DFT results

A complex of boron replacing silicon and boron replacing silicon in quartz (silica) [P3_221] (charge -1, spin 1/2, about C1 symmetry, nucleus: O with 1 B at 1.44 Å and 1 Si at 1.60 Å, 2.39 Å from the atom with the most spin) was studied in PBEsol on HSE06 geometries, where its isotropic ¹⁷O hyperfine coupling a equals -13.1 MHz, its axial ¹⁷O hyperfine coupling b (A∥ = a + 2b) equals -10.9 MHz, its quadrupole coupling eQVzz/h of ¹⁷O equals -5.80 MHz and its net spin on the atom (in its Voronoi cell) equals 0.066 electrons. Arsenic replacing oxygen in monoclinic hafnium oxide (charge +2, spin 1/2, on the O site with 3 Hf at a mean 2.08 Å, about C1 symmetry, nucleus: O with 4 Hf at 2.05 to 2.29 Å, 2.54 Å from the atom with the most spin) was studied in PBEsol on HSE06 geometries (remark: this charge is never the stable one), where its isotropic ¹⁷O hyperfine coupling a equals -13.5 MHz, its axial ¹⁷O hyperfine coupling b (A∥ = a + 2b) equals -4.42 MHz, its quadrupole coupling eQVzz/h of ¹⁷O equals -1.34 MHz and its net spin on the atom (in its Voronoi cell) equals 0.032 electrons.